DFT-r2SCAN predicts that an O atom (bonded to 2 In, 1 Ga and 1 Zn; 3.18 Å from the defect) at an O vacancy holding one H (charge -1; as H on metal; the missing O was bonded to 2 In, 1 Ga and 1 Zn; nearest metals Ga at 1.8 Å, Zn at 1.9 Å, In at 2.3 Å, In at 3.5 Å and In at 3.6 Å) in amorphous phase of InGaZnO4 (270 K/ps quench) (remark: such values missed their lab check; a learned potential made the glass; metals trap two of the electrons, and in HSE06 such forms are almost never as stable as charge +1; includes a lasting rearrangement of the glass) has a quadrupole coupling C_Q of ¹⁷O of 0.87 MHz and a field-gradient asymmetry η of 0.71.